Simulation summary

Compound & Symmetry & System & Theory & Energy relative to the unstrained structure [meV atom⁻¹] & Mean in-plane normal stress in the tension-positive convention [GPa] \\
\hline
tin zinc selenide (SnZn$_{4}$Se$_{5}$) & #44 & (001) in-plane biaxial strain of -0.5% & DFT-r2SCAN & 0.213 & -0.276 \\
beryllium peroxide & #205 & (001) in-plane biaxial strain of -1% & rMS-RPBEl & 1.720 & -3.623 \\